Calculated properties

r²SCAN gives orthorhombic Ti3Sn a maximum first-shell bond length around titanium of 3.058 angstrom. PBE predicts that lead titanate (Amm2, No. 38) has a maximum first-shell bond length around titanium of 1.983 angstrom. PBEsol predicts that ordered Hf0.25Ti0.75O2 (C222, No. 21) has a maximum first-shell bond length around titanium of 2.054 angstrom. r²SCAN gives ordered Hf0.25Zr0.25Ti0.5Si0.5Ge0.5 (Pm, No. 6) (ε_biax = -1% in the (100) plane) a maximum first-shell bond length around titanium of 2.910 angstrom and a (100) out-of-plane strain of 0.880 %. r²SCAN predicts that TiNbVN3 (Imm2) has a maximum first-shell bond length around titanium of 2.131 angstrom. PBE predicts that HfTi2VS8 (Pmmm, No. 47) (ε_biax = +1% in the (100) plane) has a maximum first-shell bond length around titanium of 2.628 angstrom and a (100) out-of-plane strain of -1.074 %. PBEsol predicts that Pb3Ti2SnO9 (Pm, No. 6) (ε_biax = +2% in the (001) plane) has a maximum first-shell bond length around titanium of 2.266 angstrom and a (001) out-of-plane strain of -1.423 %. PBE gives ordered Zr0.5Ti0.5Si2 (F222, No. 22) a maximum first-shell bond length around titanium of 3.302 angstrom. PBE predicts that ZrTi2Zn2Sn2 (Fmmm, No. 69) (ε_biax = -3% in the (010) plane) has a maximum first-shell bond length around titanium of 2.818 angstrom and a (010) out-of-plane strain of 1.437 %. PBEsol gives TiSi (Cmmm) a maximum first-shell bond length around titanium of 2.801 angstrom. PBE predicts that TiPtSi2 (Pmn21, No. 31) (ε_biax = -0.75% in the (001) plane) has a maximum first-shell bond length around titanium of 2.759 angstrom and a (001) out-of-plane strain of 0.728 %. PBEsol gives TaTiSi2 (Cmmm, No. 65) (ε_biax = -3% in the (001) plane) a maximum first-shell bond length around titanium of 2.880 angstrom and a (001) out-of-plane strain of 3.138 %. PBE predicts that Ti3PtSi4 (P21/m, No. 11) (+1.2% uniaxial deformation along [100]) has a maximum first-shell bond length around titanium of 2.905 angstrom and an average transverse strain of -0.428 %. PBEsol gives WTi3O8 (P2/m, No. 10) (P = 2.5 GPa) a maximum first-shell bond length around titanium of 1.995 angstrom and a volume strain εV of -1.029 %. PBEsol gives titanium dioxide(B) (ε_biax = -0.75% in the (100) plane) a maximum first-shell bond length around titanium of 2.131 angstrom and a (100) out-of-plane strain of 0.787 %. PBEsol predicts that ordered Hf0.5Zr0.25Ti0.25O2 (Pm, No. 6) (ε_biax = +3% in the (010) plane) has a maximum first-shell bond length around titanium of 2.312 angstrom and a (010) out-of-plane strain of -1.935 %.